## uncovered (111) face of rhodium, surface Rh atom (bonded to H and 9 Rh; level with the adsorbate-free surface's top heavy atom; one of 2 alike) beside the adsorbed product of the step NH2* → NH* + H* (earlier: NH2 is adsorbed alone), surface concentration Γ = 1.01 nm⁻²
r2SCAN+rVV10 results
remark: the product may have lower forms
internuclear distance of the rhodium-hydrogen bond: 1.86 angstrom
shortest Rh–Rh bond length: 2.66 angstrom
longest Rh–Rh bond: 2.71 angstrom